First-principles data

Ga2SeS (P3m1), sheet, 2 layers
functional: PBE+D3(BJ)
ionization potential: 5.58 eV

RuNiSi2 (P4/mmm)
functional: revTPSS
density of electronic states g(E) within roughly 0.4 eV on either side of the Fermi level: 0.360 states/eV per atom

NbMo3Se8 (Imm2), Bi substituting for Mo (site 2 of 2), 1 in 6
functional: PBE+D3(BJ)
substitution energy: 4.13 eV

ZnCd2Te3 (C2)
functional: Stillinger-Weber (force field)
Voigt–Reuss–Hill shear modulus: 20.29 GPa
modulus of elasticity (Hill average): 53.10 GPa
Poisson's ratio (Hill): 0.308
longitudinal wave velocity of the polycrystalline aggregate: 3.549 km/s
shear sound speed (polycrystalline): 1.867 km/s
Debye temperature from elastic constants: 195.8 K

ZrHfO4 (P-4m2), neutral Hf vacancy defect (VHf), 24-atom cell, from the pure elements
functional: PBEsol
remark: doubtful: it includes the strain energy of another functional's geometry
E_f: 16.81 eV

W (Im-3m), (110) surface, 13.4 Å film
functional: rev-vdW-DF2
density of electronic states g(E) within roughly 0.2 eV on either side of the Fermi level: 0.617 states/eV per atom

TiSi, (001) film, about 10 Å thick, with C for the outermost Si
functional: PBEsol
mean nearest-neighbour distance: 2.309 angstrom
vertical height h between the lowest and highest atoms: 8.404 angstrom
substituent–host nearest-neighbor distance in the film: 2.106 angstrom

ZrFePdSi2 (I-4m2), (100) surface, 3.9 Å film
functional: PBE
remark: doubtful
density of electronic states g(E) within roughly 0.2 eV on either side of the Fermi level: 0.754 states/eV per atom

Ta3B2, (100) film, about 9 Å thick
functional: LDA
density of electronic states g(E) within roughly 0.2 eV on either side of the Fermi level: 0.532 states/eV per atom

Ni6SiSe2 (I4mm)
functional: PBEsol
average volume per atom: 12.6 Å³/atom

AlNb4Te8 (F-43m), (001) facet, 16.9 Å film
functional: RPBE
density of electronic states g(E) within roughly 0.2 eV on either side of the Fermi level: 0.529 states/eV per atom

Sn2RbAsBr2 (P-6m2), substitutional S on the Br site (SBr), 1 in 8
functional: LDA
remark: doubtful
net spin magnetisation per cell: 0.002 Bohr magnetons
largest single-site spin moment (m_max): 0.000 Bohr magnetons

SiMo4Ge7 (Pm), substitutional Al on the Ge site (AlGe) (site 6 of 7), 7.14% Al
functional: PBEsol
lattice parameter a: 6.264 angstrom
b-axis lattice constant: 3.417 angstrom
c lattice constant: 8.570 angstrom
average of the 8 shortest interatomic distances from the doping site: 2.605 angstrom
relative variation of the volume per atom: 0.001 %

NbTaNa2S6 (R3)
functional: LAK
remark: doubtful: it includes the strain energy of another functional's geometry
formation energy: -1.16 eV per atom

CsRbTiF6 (P3m1), (11-20) surface, 6.0 Å film
functional: PBEsol
ionization potential: 7.61 eV

L1₂-ordered Pd3Ag
functional: PBE
average volume per atom: 15.8 Å³/atom

TaNb3C3 (R3m), W substituting for Ta, 1 in 4
functional: AM05
remark: doubtful: it includes the strain energy of another functional's geometry
substitution energy: 0.98 eV

YSc2N3 (Cmcm)
functional: B3LYP
theoretical energy band gap: 1.99 eV

Ni3SO6 (R3)
functional: PBE
largest single-site spin moment (m_max): 1.389 Bohr magnetons

wurtzite CdS (P63mc), neutral Cd vacancy defect (VCd), 36-atom cell, Cd-rich
functional: PBE
E_f: 4.03 eV

Zr2Ge2PCl (P4mm), substitutional Se on the P site (SeP), 1 in 4
functional: PBE
remark: doubtful
density of electronic states g(E) within roughly 0.4 eV on either side of the Fermi level: 0.280 states/eV per atom

Al3GaN4 (P3m1)
functional: PBE
formation energy: -1.17 eV per atom

GaInSb2 (P3m1), (11-20) facet, 9.1 Å film
functional: LDA
conduction band minimum below the vacuum level: 4.11 eV

Zn3MgO4 (P3m1), (11-20) facet, 6.4 Å film
functional: HSE06@PBE
conduction band minimum below the vacuum level: 3.68 eV

InGaAlAs3 (Pmm2), Sn substituting for Al, 1 in 4
functional: LDA
lattice parameter a: 4.093 angstrom
b-axis lattice constant: 12.41 angstrom
c lattice constant: 5.803 angstrom
average of the 4 shortest interatomic distances from the doping site: 2.624 angstrom
relative variation of the volume per atom: 3.136 %

WGe2 (I4/mmm), (100) facet, 6.6 Å film
functional: r2SCAN
theoretical energy band gap: 0.00 eV

ZnMg2O3 (P-6m2), substitutional Cu on the Mg site (CuMg) (site 2 of 3), 25% Cu
functional: HSE06
theoretical energy gap between occupied and unoccupied states: 1.631 eV
net spin magnetisation per cell: 1 Bohr magnetons
largest single-site spin moment (m_max): 0.750 Bohr magnetons

GeSi2N4 (Cc), substitutional Bi on the Ge site (BiGe), 1 in 4
functional: SevenNet-0+D3(BJ) (machine-learned potential)
substitution energy: 3.56 eV

chalcopyrite GaLiSe2, (110) facet, 8.3 Å film
functional: r2SCAN
mean nearest-neighbour distance: 2.389 angstrom
film thickness (nucleus to nucleus): 6.952 angstrom
shortest interatomic distance d_min: 2.256 angstrom

Bi2Te3 (R-3m), 2D sheet, 2 layers
functional: LDA
conduction band minimum below the vacuum level: 4.73 eV
lab value: Bi2Te3 (R-3m): electron affinity = 5.2 eV

GaAl5P2Sb4 (Cm)
functional: WC
theoretical largest gap near EF: 0.443 eV
theoretical energy gap between occupied and unoccupied states: 0.443 eV

CsCl-type OsTi
functional: PBEsol
density of electronic states g(E) within roughly 0.4 eV on either side of the Fermi level: 0.209 states/eV per atom